DFT results

vacuum-separated ZrO2 (001) slab containing 6 cation planes and constructed from the tetragonal structure (space group P42/nmc), hkl in the 3.6 × 3.6 × 5.2 Å cell setting, 1 NH3/26 Å² adsorbed on each face
functional: PBEsol on r2SCAN+rVV10 geometries
remark: not checked against measurements; the film left that phase as it relaxed, and what it became depends on the search
excess energy per surface area (mean of both faces, relative to the crystal and free NH3 at 0 K): 0.658 J/m²
energy relative to the bulk monoclinic (P21/c) phase and free NH3 at 0 K: 255.5 meV per cation
energy change from the bare film (per NH3 taken up, negative if favorable): -1.123 eV

free-standing HfO2 slab (parent phase: polar orthorhombic Pca21, orientation: (111), cation layers: 5), polar axis [001], NH3-covered surfaces (3 NH3/45 Å² each)
functional: LDA on r2SCAN+rVV10 geometries
remark: not checked against measurements; includes the effect of the field from its faces' net charge
excess energy per surface area (mean of both faces, relative to the crystal and free NH3 at 0 K): 0.177 J/m²
energy relative to the bulk monoclinic (P21/c) phase and free NH3 at 0 K: 98.1 meV per cation
energy change from the bare film (per NH3 taken up, negative if favorable): -1.394 eV

a free-standing (111) film of 5 cation layers cut from polar orthorhombic (Pca21) Hf0.5Zr0.5O2, polar axis c, Hf and Zr in alternate planes, with 4 × (O added as a peroxide) on each face per 45 Å² cell
functional: PBEsol on r2SCAN+rVV10 geometries
remark: not checked against measurements; includes the effect of the field from its faces' net charge
excess energy per surface area (mean of both faces, relative to the crystal and free O2 at 0 K): 1.904 J/m²
energy relative to the bulk monoclinic (P21/c) phase and free O2 at 0 K: 594.7 meV per cation
energy change from the bare film (per O added as a peroxide, taking up O2, negative if favorable): 0.392 eV